Calculated properties

Mn4Co3 (R-3), (12-32) surface by DFT-r2SCAN → surface formation energy 2.43 J/m²